| crystal | symmetry | system | method | remark | result |
|---|---|---|---|---|---|
| isolated neutral Br–Ag diatomic system | - | lowest-lying state found, measured from the free-atom dissociation limit | scalar-relativistic r2SCAN | not checked against measurements | two-body interaction energy at 0.7 Å separation 799.1 eV; two-body interaction energy at 0.8 Å separation 491.8 eV; two-body interaction energy at 0.9 Å separation 300.3 eV; two-body interaction energy at 1 Å separation 183.1 eV; two-body interaction energy at 1.1 Å separation 113.1 eV; two-body interaction energy at 1.2 Å separation 70.73 eV |
| NH2/NH-terminated amorphous Si3N4 (4.3 NH2/nm², 4.3 NH/nm²) | - | reaction NH2* + MeSH → SMe* + NH3 (MeSH = methanethiol), in-plane cell area 1.16 nm² | rev-vdW-DF2//r2SCAN+rVV10 | not checked against measurements; its edge-sharing tetrahedra may be unusually reactive; one patch of a glass that a learned potential made; the slab has a lower form | E(adsorbed products) − E(separated reactants) -0.62 eV; ΔE, separated reactants → separated products -0.09 eV; energy cost of desorbing the volatile by-product 0.53 eV |
| 3C-gallium phosphide | - | Cu_Ga, most stable geometry for each charge state | HSE06 | not checked against measurements | relaxation volume in charge state -1 with the Fermi level at the valence band maximum -4.8 Å^3; charge-state -1 relaxation volume, Fermi level pinned to the conduction band edge -1.6 Å^3; (dE_f/dε_∥)_min over orientations, (001) biaxial strain, tension positive, q = -1, E_F = E_VBM -34 meV/%; max. slope of formation energy vs. (001) biaxial tensile strain across orientational variants of the defect, q = -1, E_F = VBM 62 meV/%; strain sensitivity of the defect formation energy under [110] uniaxial tensile stress, signed minimum over orientations (q = -1, Fermi level at VBM) -17 meV/%; maximum strain derivative of the defect formation energy over orientations, uniaxial tension along [110], charge state -1, Fermi level at the VBM 30 meV/% |
| tin-doped HfO2, orthorhombic, space group Pbcn (No. 60), 6.25% cation-site doping | - | fully relaxed, single Hf30Sn2O64 SQS | r2SCAN+rVV10 | - | cell volume per cation 36.36 Å^3 |
| gaseous Ti(NH2)2 | - | name: diamidotitanium | binary-encounter-Bethe (BEB) theory on Hartree-Fock orbitals with an ωB97M-V threshold | not checked against measurements; Hartree-Fock's electronic state may differ from DFT's | electron-impact total ionization cross section (TICS) at 8 eV 0.243 Å²; electron-impact total ionization cross section (TICS) at 10 eV 0.552 Å²; electron-impact total ionization cross section (TICS) at 12 eV 1.25 Å²; electron-impact total ionization cross section (TICS) at 15 eV 2.39 Å²; electron-impact total ionization cross section (TICS) at 20 eV 4.38 Å²; electron-impact total ionization cross section (TICS) at 30 eV 6.96 Å² |
| silver | Fm-3m, no. 225 | Se_Ag at the (111) CTB | r2SCAN (VASP) | not checked against measurements | segregation energy at the site closest to the fault plane (negative = bound) -0.026 eV |
| 3C-silicon carbide | F-43m, no. 216 | Fe_C, +2 charge state with 2 unpaired electrons, Fe displaced to an interstitial-like position next to a vacancy | PBEsol | from a small supercell, whose images affect the defect strongly; rough, as it relaxed to another structure than r2SCAN's; that move may be an artifact of one k-point; rough, as its distortion may be an artifact of one k-point | shortest Fe–C distance among the neighbors of Fe and of its initial site 1.98 Å; Fe–C distance for the 2nd to 3rd nearest C atoms among the neighbors of Fe and of its initial site 2.07 Å; shortest Fe–Si distance among the neighbors of Fe and of its initial site 2.18 Å; Fe–Si distance for the 2nd to 3rd nearest Si atoms among the neighbors of Fe and of its initial site 2.18 Å; iron–silicon separation for the 4th to 5th nearest Si atoms in the combined coordination environment of Fe and its original site 2.44 Å; distance r(Fe–Si) to the 6th nearest Si (counting atoms neighbouring Fe or its site before relaxation) 2.50 Å |
| loss of neutral NCO on electron ionization of gas-phase Hf(NCO) to leave Hf⁺ and 2 free electrons | - | - | B2GP-PLYP-D3(BJ)//ωB97X-D3(BJ) | not checked against measurements; an atom's spin-orbit lowering may be too small | thermodynamic threshold (T = 0 K) 11.91 eV |